DFT results

r2SCAN run on ordered Sr0.5Ca0.5Br (R-3m) (remark: without LO-TO splitting) finished: ω_max(Γ) = 154 1/cm
CAM-B3LYP run on AgAlS2 (P-4m2) finished: computed band gap = 5.63 eV [measured: AgAlS2 (chalcopyrite, I-42d): band gap = 3.13 eV]
r2SCAN run on rubidium tin phosphide (RbSnP) (R3m) finished: theoretical density = 4.132 g/cc, mean nearest-neighbour distance = 2.878 Å, a-axis length = 4.038 Å, c lattice constant = 20.07 Å, average distance from the Rb site to its 3 nearest neighbors = 3.345 Å
HSE06 run on K2InBiI5Br (P1) finished: cell volume per atom = 46.8 A^3/atom